compound  system  method  remark  isotropic ⁹¹Zr HFCC [MHz]
baddeleyite (O2Zr)  gallium–nitrogen defect pair (Ga_Zr–N_O), charge +3, spin 1/2, on the O site with 3 Zr at a mean 2.09 Å, about C1 symmetry, nucleus: Zr with 6 O at 2.00 to 2.29 Å and 1 N at 2.79 Å, 2.79 Å from the atom with the most spin  r2SCAN on HSE06 geometries  the isotropic part is numerically unsure by about 3 MHz; the isotropic part lacks core polarization; in a test radical the isotropic part was over 25% off the all-electron value  5.95